Calculated properties

Task: estimate the scalar-relativistic r²SCAN result for a homonuclear pair of neutral cadmium atoms in isolation (lowest-energy state found, separate α and β spatial orbitals).
Answer: net number of unpaired electrons at 1.5 Å 2, net number of unpaired electrons at 1.6 Å 0.00, net number of unpaired electrons at 1.8 Å 0.00, net number of unpaired electrons at 2 Å 0.00, net number of unpaired electrons at 2.2 Å 0.00 and net number of unpaired electrons at 2.4 Å 0.00

Q: What does scalar-relativistic r²SCAN give for the V–Sr pair (neutral atoms, isolated) (lowest-energy state found, separate α and β spatial orbitals) (remark: spin-contaminated, so the true ground state's may differ)?
A: The net number of unpaired electrons at 2 Å is 5, the net number of unpaired electrons at 2.2 Å is 5, the net number of unpaired electrons at 2.4 Å is 5 and the net number of unpaired electrons at 2.6 Å is 5.